DFT results

BeZnSn2As4 (I-42m) by MACE-MPA-0 (machine-learned potential) (remark: without LO-TO splitting) -> highest zone-center phonon frequency 485 cm-1
CoPtNi2Si4 (Pm) by PET-OMat-S (machine-learned potential) (remark: without LO-TO splitting) -> highest zone-center phonon frequency 433 cm-1
orthorhombic intermetallic Ru5RhCo10 (C222) by PET-OMat-S (machine-learned potential) (remark: without LO-TO splitting) -> highest zone-center phonon frequency 245 cm-1
Ba2GeTe3 (P-3m1) by PET-OMat-S (machine-learned potential) (remark: without LO-TO splitting) -> highest zone-center phonon frequency 128 cm-1